Formula, Space group, Case, Theory, Volume [Å³/atom]
WPd8, I4/mmm, -, DFT (PBEsol), 14.5
stannite-type Ag2ZnSnS4, -, pressurized to 6 GPa, DFT (LDA), 20.0